[DFT-r2SCAN] BaNi₃P₈ (barium nickel phosphide) in Cmcm: density = 4.34 g/cc, ΔE vs. competing phases = 95 meV/atom, cohesive energy (E_coh) = 4.08 eV/atom, Fermi-level density of states = 0.27 per eV per atom
[DFT-r2SCAN] Al15Si3P11 in Pmm2: G = 44 GPa, modulus of elasticity in tension = 112 GPa
[DFT-r2SCAN] HgSiF₆ in R3̄: heat of formation = -2.74 eV/atom
[DFT-r2SCAN] BaLaCu₂O₆ (barium lanthanum copper oxide) in Fm3̄m, (311)-oriented surface: surface energy per unit area = 1.11 J/m^2
[r²SCAN+rVV10] Li₂V₂SeS₃ in Pmc2₁: site magnetic moment (max.) = 1.27 Bohr magnetons, saturation magnetic polarisation Js = 0.00 T
[DFT-r2SCAN] Sc₂ReAl intermetallic in Fm3̄m: heat of formation = -0.29 eV/atom
[r²SCAN+rVV10] V(OH)F(0001) slab in R3m (remark: may be polar): surface energy per unit area = 0.51 J/m^2
[phonons alone in r²SCAN, at 300 K] ScHf₃C₄ (scandium hafnium carbide) in Pm3̄m: electron mean free path λ at 300 K (r2SCAN) = 17.9 nm
[DFT-r2SCAN] Ti₃MoC₃ (titanium molybdenum carbide) in Cmcm: volume per atom = 11.2 A^3/atom
[a learned potential, on a structure that the potential relaxed and DFT didn't] KNaSnSi₃As₆ in C2/c: volume after relaxation with a machine-learning interatomic potential instead of DFT = 25.44 A^3/atom, formation energy from a machine-learning potential on its own relaxed structure without DFT relaxation = -0.262 eV/atom, MLIP energy above competing phases (MLIP-relaxed structure, no DFT relaxation) = 17 meV/atom
[DFT-r2SCAN] W3Mo2Te6S4 in P1: G = 19 GPa, modulus of elasticity in tension = 47 GPa
[AMSET without the carriers' screening of phonons (r²SCAN's bands fitted to HSE06's, with spin-orbit coupling)] CsCuO₂ (cesium copper oxide) in Cmcm, temperature: 600, bands: hse06, carriers: holes, doping: 19: p-type carrier mobility at 600 K computed with AMSET = 0.0 cm² V⁻¹ s⁻¹, AMSET hole mobility along the second-best axis at 600 K = 0.0 cm² V⁻¹ s⁻¹, Fröhlich scattering fraction for holes in the impurity-free crystal at 600 K = 99 %, Fröhlich scattering rate for holes in the pristine material at 600 K = 1243.5 per ps, hole mobility at p = 10¹⁹ cm⁻³ and 600 K (AMSET) = 0.0 cm² V⁻¹ s⁻¹, p-type conductivity at p = 10¹⁹ cm⁻³ and 600 K (AMSET) = 1 S/cm
[r²SCAN+rVV10] LiMgPdAgSb2 in Pmm2: G = 24 GPa, modulus of elasticity in tension = 66 GPa
[DFT-r2SCAN] Mg2Ta2V2O9 in P-3c1: density = 6.71 g/cc, ΔE vs. competing phases = 14 meV/atom, cohesive energy (E_coh) = 6.49 eV/atom
[DFT-r2SCAN] Zn₃BeAl₈O₁₆ (zinc beryllium aluminum oxide) in P6₃mc: maximum acousto-optical figure of merit n⁶p²/(ρv³) for longitudinal sound waves = 0.36 10⁻¹⁵ s³/kg, maximum Brillouin figure of merit n⁷p²/(ρv) = 2.6 10⁻⁹ m² s/kg, pressure coefficient of the mean refractive index = -1.10 10⁻³ per GPa, maximum stress-optic coefficient = 1.90 per TPa
[DFT-r2SCAN] KCu₃AuTe₂ (potassium copper gold telluride) in P4/nmm: resistivity ρ at 300 K = 47.7 micro-ohm cm